{"compound": "solid HfF₄", "space_group": "C2/c", "system": "etch reaction HfF4(s) + 2 NH3(g) → HfF4(NH3)2(g)", "method": "ωB97M-V//r²SCAN+rVV10", "remark": "only r2SCAN+rVV10 has a lab check's verdict", "total reaction energy per atom removed [eV]": 0.75}
{"compound": "(0001) surface of fluorinated α-Al₂O₃, 15.3 F atoms/nm²", "system": "reaction Al* + 3 F* + 2 H(Me2amd)(g) → Al vacancy + AlF(Me2amd)2(g) + 2 HF(g) (Me2amd = N,N'-dimethylacetamidinate) at a top Al atom (originally bonded to 3 O and 3 F), 1.37 nm² cell", "method": "ωB97M-V//r²SCAN+rVV10", "remark": "r2SCAN+rVV10 missed its lab check on which materials etch", "total reaction energy per atom removed [eV]": 4.89}
{"compound": "ScF₃(100) slab at its fivefold-coordinated site", "system": "reaction Sc* + 3 F* + C2H6(g) → Sc vacancy + ScF2(C2H5)(g) + HF(g) at a top Sc atom (originally bonded to 5 F), 1.62 nm² cell", "method": "RPBE//r²SCAN+rVV10", "remark": "r2SCAN+rVV10 missed its lab check on which materials etch; the vacancy's form may be peculiar to r2SCAN+rVV10", "total reaction energy per atom removed [eV]": 7.22}
{"compound": "α-AlF₃(011̄2) decorated with a single added AlF₃ unit", "system": "reaction Al* + 3 F* + Zn(C2H5)2(g) → AlF2(C2H5)(g) + ZnF(C2H5)(g) at the added Al atom (originally bonded to 5 F), 1.92 nm² cell", "method": "r²SCAN+rVV10", "remark": "this method missed its lab check on which materials etch", "total reaction energy per atom removed [eV]": 4.06}
{"compound": "GaF₃(011̄2) slab at its fivefold-coordinated site", "system": "reaction Ga* + 3 F* + 2 Hhfac(g) → Ga vacancy + GaF(hfac)2(g) + 2 HF(g) at a top Ga atom (originally bonded to 5 F), 2.01 nm² cell", "method": "HSE06-D3(BJ)//r²SCAN+rVV10", "remark": "r2SCAN+rVV10 missed its lab check on which materials etch", "total reaction energy per atom removed [eV]": 3.24}
{"compound": "(0001)-oriented LaF₃ surface", "system": "reaction La* + 3 F* + 2 Hacac(g) → La vacancy + LaF(acac)2(g) + 2 HF(g) at a top La atom (originally bonded to 9 F), 1.33 nm² cell", "method": "HSE06-D3(BJ)//r²SCAN+rVV10", "remark": "r2SCAN+rVV10 missed its lab check on which materials etch", "total reaction energy per atom removed [eV]": 5.13}
{"compound": "fluorinated monoclinic HfO2(-111), with 18.3 F per nm²", "system": "reaction Hf* + 4 F* + Zn(C2H5)2(g) → Hf vacancy + HfF3(C2H5)(g) + ZnF(C2H5)(g) at a top Hf atom (originally bonded to already come out onto the surface, 6.3 Å from its site, and has 6 F), in a rebuilt form of the surface, 1.31 nm² cell", "method": "r²SCAN+rVV10", "remark": "this method missed its lab check on which materials etch; the surface has many rebuilt forms, and lower ones may exist; the surface is metastable, as it has a lower form", "total reaction energy per atom removed [eV]": 3.88}
{"compound": "solid NiCl₂", "space_group": "R-3m", "system": "etch reaction NiCl2(s) + HBr(g) → NiClBr(g) + HCl(g)", "method": "r²SCAN+rVV10", "total reaction energy per atom removed [eV]": 2.46}
{"compound": "In₂O₃(111) (bixbyite, Ia-3, fluorinated surface, 3.4 F/nm²)", "system": "reaction In* + 3 F* + 2 PMe3(g) → In vacancy + InF3(PMe3)2(g) at a top In atom (originally bonded to 3 O and 3 F), 1.78 nm² cell", "method": "r²SCAN+rVV10", "remark": "not checked against measurements", "total reaction energy per atom removed [eV]": 3.79}
{"compound": "HfF4(100) with one added HfF4 unit", "system": "reaction Hf* + 4 F* + 2 SiBr4(g) → HfF2Br2(g) + 2 SiFBr3(g) at the added Hf atom (originally bonded to 6 F), 1.52 nm² cell", "method": "HSE06-D3(BJ)//r²SCAN+rVV10", "remark": "r2SCAN+rVV10 missed its lab check on which materials etch", "total reaction energy per atom removed [eV]": 1.10}
{"compound": "(011̄2)-oriented InF₃ surface", "system": "reaction In* + 3 F* + 2 HCOOH(g) → In vacancy + InF(HCOO)2(g) + 2 HF(g) at a top In atom (originally bonded to 6 F), 1.17 nm² cell", "method": "RPBE//r²SCAN+rVV10", "remark": "r2SCAN+rVV10 missed its lab check on which materials etch", "total reaction energy per atom removed [eV]": 2.64}
{"compound": "amorphous AlOF", "system": "reaction Al* + 3 F* + Al(CH3)3(g) → Al vacancy + AlF2(CH3)(g) + AlF(CH3)2(g) at a top Al atom (originally bonded to 4 F and 2 O), in a rebuilt form of the surface, 1.39 nm² cell", "method": "RPBE//r²SCAN+rVV10", "remark": "r2SCAN+rVV10 missed its lab check on which materials etch; one site of one small amorphous model", "total reaction energy per atom removed [eV]": 2.61}
{"compound": "fluorinated m-ZrO₂(1̄11), F areal density 18.0 × 10¹⁴ cm⁻²", "system": "reaction Zr* + 4 F* + 4 HI(g) → Zr vacancy + ZrI4(g) + 4 HF(g) at a top Zr atom (originally bonded to already come out onto the surface, 6.4 Å from its site, and has 6 F), in a rebuilt form of the surface, 1.33 nm² cell", "method": "r²SCAN+rVV10", "remark": "this method missed its lab check on which materials etch; the surface has many rebuilt forms, and lower ones may exist; the surface is metastable, as it has a lower form", "total reaction energy per atom removed [eV]": 3.67}
{"compound": "clean (101̄0)-oriented slab of wurtzite ZnO", "system": "reaction Zn* + 2 CF3COOH(g) → Zn vacancy holding 2 H + Zn(CF3COO)2(g) at a top Zn atom (originally bonded to 3 O), 1.34 nm² cell", "method": "RPBE//r²SCAN+rVV10", "remark": "r2SCAN+rVV10 missed its lab check on which materials etch", "total reaction energy per atom removed [eV]": -0.54}
{"compound": "solid ZrF₄", "space_group": "C2/c", "system": "etch reaction ZrF4(s) + 2 H(Me2amd)(g) → ZrF2(Me2amd)2(g) + 2 HF(g) (Me2amd = N,N'-dimethylacetamidinate)", "method": "RPBE//r²SCAN+rVV10", "remark": "only r2SCAN+rVV10 has a lab check's verdict", "total reaction energy per atom removed [eV]": 1.79}
{"compound": "β-Ga₂O₃(010) slab with a fluorinated surface holding 11.6 F per nm²", "system": "reaction Ga* + 3 F* + Sn(acac)2(g) → Ga vacancy + GaF2(acac)(g) + SnF(acac)(g) at a top Ga atom (originally bonded to 3 F and 2 O), 1.37 nm² cell", "method": "HSE06-D3(BJ)//r²SCAN+rVV10", "remark": "r2SCAN+rVV10 missed its lab check on which materials etch; the surface is metastable, as it has a lower form", "total reaction energy per atom removed [eV]": 3.05}